DFT results

HSE predicts that a (010)-oriented surface of orthorhombic CLiNS (space group Pnma) (3.6 Å thick) has a calculated E_g (direct) of 5.801 eV. HSE gives La substituting for Ba in Ba2RuN2 (space group I4/mmm) (1 in 10) a calculated max. energy gap near E_F of 0.214 eV and a calculated gap between the highest occupied and lowest unoccupied levels of 0.000 eV. SCAN predicts that a neutral vacant palladium site (Va_Pd) in tetragonal H4Na2Pd (space group I4/mmm) (28-atom supercell) has a calculated max. energy gap near E_F of 1.966 eV and a calculated gap between the highest occupied and lowest unoccupied levels of 1.966 eV. optB86b-vdW predicts that a (11-20)-oriented surface of hexagonal BiPt2Sn (space group P-6m2) (4.2 Å thick) (remark: doubtful: it includes the strain energy of another functional's geometry) has a surface energy γ of 0.76 J/m². vdW-DF-cx predicts that a (100)-oriented surface of orthorhombic GeNiSiTi (space group Pmn21) (7.7 Å thick) has an electronic DOS in a window of about ±0.2 eV centered on the Fermi energy of 0.514 states/eV per atom. MACE-MPA-0 (machine-learned potential) gives orthorhombic Mg3O2S3SeTe2Zn5 (space group Pmm2) a formation energy per atom of -1.03 eV atom⁻¹. sX-LDA gives the (110) surface of Al2SbBi (space group I-42d) (13.3 Å film) an ionisation energy of 4.89 eV. r²SCAN+SOC predicts that a neutral gallium-on-copper antisite defect (Ga_Cu) in orthorhombic AlCuGaTa (space group Pmmm) (32-atom supercell) has an electronic DOS in a window of about ±0.4 eV centered on the Fermi energy of 0.247 states/eV per atom. OFR2 predicts that Ti6N2O (space group P-31m) has an electronic DOS in a window of about ±0.4 eV centered on the Fermi energy of 0.702 states/eV per atom. SevenNet-l3i5 (machine-learned potential) predicts that a neutral arsenic-on-gallium antisite defect (As_Ga) (next to 4 Sb) in trigonal AsGa2InSb2 (space group P3m1) (24-atom supercell, referenced to the pure elements) has a defect formation energy of 1.05 eV. GGA-PBEsol predicts that aluminum on the cobalt site (Al_Co) in triclinic CoInTi2 (space group P-1) (1 in every 6 substituted) (remark: doubtful: the average over energy may be far from the value at the Fermi level itself, and can even change the other way) has an electronic DOS in a window of about ±0.4 eV centered on the Fermi energy of 0.888 states/eV per atom. PBEsol+SOC gives a sheet of trigonal MnO6Pd2 (space group P-31m) (1 monolayer) a net spin moment of 0.33 μB per atom. r²SCAN gives Mn substituting for Ti in TiRh2Sn (space group I4/mmm) (1 in 8) an electronic DOS in a window of about ±0.4 eV centered on the Fermi energy of 0.455 states/eV per atom, a spin polarisation near the Fermi level of 7.20 %, a cell spin magnetic moment of 4.558 Bohr magnetons and a largest single-site spin moment (m_max) of 4.167 Bohr magnetons. r²SCAN predicts that a (010)-oriented surface of monoclinic BiSTe (space group C2/m) (4.3 Å thick) has an electron affinity of 4.10 eV. r²SCAN predicts that a neutral Ca vacancy in Ca3ZrTa3N8 (space group R-3m) (30-atom cell) has an electronic DOS in a window of about ±0.4 eV centered on the Fermi energy of 0.009 states/eV per atom. HSE gives the (001) surface of PbNbF6 (space group Fm-3m) (8.8 Å film) a WF of 3.17 eV.